| Crystal | Space group | Case | experimental value | Method | Theoretical energy band gap [eV] |
|---|---|---|---|---|---|
| trigonal ordered ZnS0.5Te0.5 | #156 | at 0.5 GPa | ZnS0.5Te0.5 (alloy) at ambient pressure: band gap = 2.36 eV | LDA | 0.4 |